Zr2GeN (P63/mmc), isolated Rh solute atom
functional: r²SCAN
enthalpy of solution of Rh substituting for Ge: -0.18 eV
heat of solution of rhodium on the germanium sublattice at the solubility limit: 1.08 eV
relaxation volume of Rh on the Ge site: 0.2 Å³